{"formula": "SiO2/Si(001) under 1.5% biaxial compressive strain", "case": "Si atom (bonded to 4 Si at 2.35 to 2.43 Å; 0.5 Å into the Si from the interface) in a stack", "xc": "HSE06 ΔSCF", "remark": "atoms' shifts narrowly missed their lab check; one small model of the interface; the frozen core made Si's shifts 12% too large in test molecules", "Si 2p XPS peak shift towards higher binding energy from the average position inside the elemental silicon [eV]": 0.16}